Calculated properties

We ran phonons alone in r²SCAN, at 300 K on La3P2I (P-3m1) and found that its electron MFP at 300 K from r²SCAN is 7.2 nm.
When Al2CuHf (P4/mmm) is calculated with phonons alone in r²SCAN, at 300 K, the electron MFP at 300 K from r²SCAN is 13.3 nm.
We ran phonons alone in r²SCAN, at 300 K on ZnCdPt2 (P4/mmm) and found that its electron MFP at 300 K from r²SCAN is 35.8 nm.
We ran phonons alone in r²SCAN, at 300 K on tetragonal tin monophosphide and found that its electron MFP at 300 K from r²SCAN is 14.9 nm.
When ZrCu3Si2 (P4/nmm) is calculated with phonons alone in r²SCAN, at 300 K, the electron MFP at 300 K from r²SCAN is 12.8 nm.
When B1 niobium carbide is calculated with phonons alone in r²SCAN, at 300 K, the electron MFP at 300 K from r²SCAN is 3.2 nm.
We ran phonons alone in r²SCAN, at 300 K on Pt2Li3 (R-3m) and found that its electron MFP at 300 K from r²SCAN is 22.9 nm.
We ran phonons alone in r²SCAN, at 300 K on TiP-type HfAs and found that its electron MFP at 300 K from r²SCAN is 7.9 nm.
When PdLi2Si (F-43m) is calculated with phonons alone in r²SCAN, at 300 K, the electron MFP at 300 K from r²SCAN is 9.1 nm.
We ran phonons alone in r²SCAN, at 300 K on Pt2Li3H3 (I4/mmm) and found that its electron MFP at 300 K from r²SCAN is 19.8 nm.
When Ta3CAs2 (P63/mmc) is calculated with phonons alone in r²SCAN, at 300 K, the electron MFP at 300 K from r²SCAN is 10.9 nm.
We ran phonons alone in r²SCAN, at 300 K on Rh2SbTe2 (P63/mmc) and found that its electron MFP at 300 K from r²SCAN is 5.4 nm.
When RhMgTe (F-43m) is calculated with phonons alone in r²SCAN, at 300 K, the electron MFP at 300 K from r²SCAN is 6.1 nm.
When Pd3AuTl2Se (P4/nmm) is calculated with phonons alone in r²SCAN, at 300 K, the electron MFP at 300 K from r²SCAN is 3.7 nm.
When CaAg2Si2 (I4/mmm) is calculated with phonons alone in r²SCAN, at 300 K, the electron MFP at 300 K from r²SCAN is 17.2 nm.
We ran phonons alone in r²SCAN, at 300 K on Ca2MgPd2 (Immm) and found that its electron MFP at 300 K from r²SCAN is 21.0 nm.
When Cu2LaLi2Si2 (R-3m) is calculated with phonons alone in r²SCAN, at 300 K, the electron MFP at 300 K from r²SCAN is 11.7 nm.
We ran phonons alone in r²SCAN, at 300 K on K2Cd2SnP (P4mm) and found that its electron MFP at 300 K from r²SCAN is 12.1 nm.
When Ti6CO2 (P-31m) is calculated with phonons alone in r²SCAN, at 300 K, the electron MFP at 300 K from r²SCAN is 1.4 nm.
We ran phonons alone in r²SCAN, at 300 K on CaSrN (R3m) and found that its electron MFP at 300 K from r²SCAN is 36.2 nm.
We ran phonons alone in r²SCAN, at 300 K on CuTcSc2 (P4/mmm) and found that its electron MFP at 300 K from r²SCAN is 7.3 nm.
When ZrBeZn (P63mc) is calculated with phonons alone in r²SCAN, at 300 K, the electron MFP at 300 K from r²SCAN is 9.6 nm.
When SrCoSi (P4/nmm) is calculated with phonons alone in r²SCAN, at 300 K, the electron MFP at 300 K from r²SCAN is 12.7 nm.
We ran phonons alone in r²SCAN, at 300 K on dititanium oxide (Ti2O) (Pnnm) and found that its electron MFP at 300 K from r²SCAN is 9.6 nm.
When Th2Ge (I4/mcm) is calculated with phonons alone in r²SCAN, at 300 K, the electron MFP at 300 K from r²SCAN is 8.5 nm.
We ran phonons alone in r²SCAN, at 300 K on Pd2SrGe2 (I4/mmm) and found that its electron MFP at 300 K from r²SCAN is 4.3 nm.
We ran phonons alone in r²SCAN, at 300 K on ScRhH (Pmma) and found that its electron MFP at 300 K from r²SCAN is 11.0 nm.
We ran phonons alone in r²SCAN, at 300 K on AlZnLi2 (F-43m) and found that its electron MFP at 300 K from r²SCAN is 18.1 nm.
We ran phonons alone in r²SCAN, at 300 K on VScB4 (P6/mmm) and found that its electron MFP at 300 K from r²SCAN is 18.2 nm.
We ran phonons alone in r²SCAN, at 300 K on Zr2Si3 (Pmmn) and found that its electron MFP at 300 K from r²SCAN is 10.1 nm.
When AlScGe (Cmcm) is calculated with phonons alone in r²SCAN, at 300 K, the electron MFP at 300 K from r²SCAN is 11.3 nm.
We ran phonons alone in r²SCAN, at 300 K on BaNi2Al9 (P6/mmm) and found that its electron MFP at 300 K from r²SCAN is 8.6 nm.